B7InP8 (Pmm2, #25) / LDA (remark: doubtful: it includes the strain energy of another functional's geometry) / formation energy from the elements: 0.20 eV/atom